Simulation summary

With GGA-PBEsol, we obtain for substitutional mercury on the indium site (Hg$_{In}$) (site 2 of 2) in In$_2$ScGaO$_6$ (R3) (1 of 8 replaced) a net spin moment of the cell of 1 μB and a largest spin moment on one atom of 0.148 μB. With LDA, we obtain for a neutral Cu interstitial in SnGe3Si2N8 (Pm) (28-atom cell) a net spin moment of the cell of 1 μB and a largest spin moment on one atom of 0.401 μB. Calculations on a neutral phosphorus-on-aluminum antisite (P$_{Al}$) (4-fold site) in Al$_2$NP (R3m) (supercell of 28 atoms) with GGA-PBE (remark: doubtful) yield a net spin moment of the cell of 0.130 μB and a largest spin moment on one atom of 0.003 μB. With mBJ, we obtain for Sn substituting for P in cristobalite-type BPO4 (I-4) (1 in 5) a net spin moment of the cell of 1 μB and a largest spin moment on one atom of 0.210 μB. With AM05, we obtain for substitutional phosphorus on the sulfur site (P$_{S}$) in O3-type NaCrS$_2$ (1 of 14 replaced) a net spin moment of the cell of 20 μB and a largest spin moment on one atom of 3.079 μB. Calculations on a neutral H interstitial in ScInAlN3 (P3m1) (24-atom cell) with GGA-PBE (remark: doubtful) yield a net spin moment of the cell of 0.112 μB and a largest spin moment on one atom of 0.016 μB. Calculations on a neutral missing tantalum atom (v$_{Ta}$) in sulvanite-type Cu$_3$TaS$_4$ (supercell of 32 atoms) with GGA-PBEsol yield a net spin moment of the cell of 1 μB and a largest spin moment on one atom of 0.093 μB. Calculations on a neutral N vacancy (site 1 of 5) in In2Ga3N5 (R3m) (30-atom cell) with r²SCAN yield a net spin moment of the cell of 0.938 μB and a largest spin moment on one atom of 0.161 μB.